First-principles data

According to DFT (r2SCAN), CdGaF5 in C2/c, #15 has a magnetic moment per atom of 0.0 Bohr magnetons per atom.
According to hybrid DFT (HSE06), LiCuSn2Te2Se in P63mc, #186 has a magnetic moment per atom of 0.0 Bohr magnetons per atom.
According to DFT (r2SCAN), Na2HgSiO4 in I-4 has a magnetic moment per atom of 0.0 Bohr magnetons per atom.
According to r²SCAN+U, Ni9O10 in P-1, #2 has a magnetic moment per atom of 0.0 Bohr magnetons per atom.
According to DFT (r2SCAN), Cs2CuVTe4 in Pca21, #29 has a magnetic moment per atom of 0.0 Bohr magnetons per atom.
At the DFT (r2SCAN) level, Mg3Al2Si3O12 garnet shows a magnetic moment per atom of 0.0 Bohr magnetons per atom.
At the DFT (r2SCAN) level, Cr2Al4SiB2 in Cmmm, #65 shows a magnetic moment per atom of 0.0 Bohr magnetons per atom.
At the rev-vdW-DF2 level, Pd2Cd in R-3m shows a magnetic moment per atom of 0.0 Bohr magnetons per atom.